Computed values

Formula & Space group & Functional & Remark & Formation energy [eV per atom] \\
\hline
RuNi3Rh3Al & R3m & RPA@r²SCAN & - & -0.09 \\
HfMn4Zn & F-43m & GGA-PBEsol & - & -0.11 \\
La2PbSnO6 & R3, No. 146 & SevenNet-0 (machine-learned potential) & - & -2.44 \\
LuCuHgAs2 & P3m1, No. 156 & r²SCAN+D3(BJ) & doubtful: it includes the strain energy of another functional's geometry & -0.55 \\
ZrNbMnFe & F-43m & RPA@PBEsol & doubtful: it includes the strain energy of another functional's geometry & -0.11 \\
C10H6Te2 & P-1 & LDA & doubtful: it includes the strain energy of another functional's geometry & 0.31 \\
Pb2HgSnTe4 & P2/m, No. 10 & HSE06 & doubtful: it includes the strain energy of another functional's geometry & -0.29 \\
Pb2HFBr2 & P-4m2, No. 115 & PET-MAD-S 1.6 (machine-learned potential) & doubtful: it relaxed to a cell whose proportions differ from the given one's by over 8% & -1.15 \\